Calculated properties

Within HISS, V_O–H complex near the a-La2O3/a-SiO2 interface (6.1 Å into the amorphous La2O3 from interface 1) (remark: one site in one model; includes a wider rearrangement of the stack; not checked against measurements) is found to have an energy required to remove the H atom to a free neutral atom at fixed defect charge +1 of 3.44 eV and a binding energy of H relative to a free H atom (positive if bound), Fermi level at the CBM of amorphous La2O3 of 1.63 eV. an N dangling bond (backed by three Ga) with added H near the interface of Si3N4 on GaN(1-100) (0.8 Å into the GaN from interface 1) was studied in HSE06 (remark: one site in one model; the carrier is trapped on other atoms nearby; a lower structure may be missing; not checked against measurements), where its energy required to remove the H atom to a free neutral atom at fixed defect charge 0 equals 4.77 eV.